Calculations on an N atom (bonded to 4 Ga at 1.89 to 2.01 Å; 2.8 Å from the defect's centre; 1.4 Å into the GaN from the interface at the Ga face (0001) of GaN) at an O vacancy with added F (charge 0; spin moment 1 μB; 1.0 Å into the amorphous SiO2 from the interface at the Ga face (0001) of GaN) in a stack of SiO2 on polar GaN surfaces with PBEsol ΔSCF on HSE06 geometries (remark: atoms' shifts narrowly missed their lab check; one small model of the interface; the mean of any spin-split line) yield a N 1s binding energy shift referenced to the average in the interior of defect-free GaN of -0.20 eV.

With LC-ωPBE-D3(BJ)/SMD//B3LYP-D4, we obtain for the aqueous cleavage of the Cd-Se bond of Cd(OH)(H2O)2-SeH (a cluster model of CdSe) by HCl (3 further explicit waters, etchant at 1 mol/L, its parts already together, a path on which the metal first binds the new group) (remark: this method missed its lab check; includes the metal's uptake of water; the metal may hold too few waters) a free energy of the pre-reaction complex with respect to the isolated reactants at 25 °C of -70.3 kJ/mol, a relative Gibbs free energy of TS1 (Cd-Cl bond making, Cd-O bond breaking, 25 °C, separated reactants = 0) of -59.0 kJ/mol, a ΔG(separated reactants → intermediate) at 25 °C, with the bond still intact and a new ligand other than water on the metal of -85.3 kJ/mol, a ΔG(isolated reactants → transition state 2) for cleavage of the Cd–Se bond at 25 °C of -36.2 kJ/mol and a relative free energy of the product complex (PC) at 25 °C, with the sum of the isolated reactants set to zero of -44.7 kJ/mol.

Calculations on the (Si_Ge–Ga_Ge) defect complex in Ge (experimental lattice constants, q = -1, C_3v point group) with DFT (PBEsol) yield a Si-Ga bond distance at the defect in the 64-site cell with one k-point of 2.382 Å.

Calculations on CHCHCCHCHCC adsorbed on the Al-terminated NiAl(100) surface with r2SCAN+rVV10//rev-vdW-DF2 (remark: the same calculation in rev-vdW-DF2 missed its lab check) yield a formation energy ΔE_f with respect to gaseous CH4 and H2 of 7.98 eV.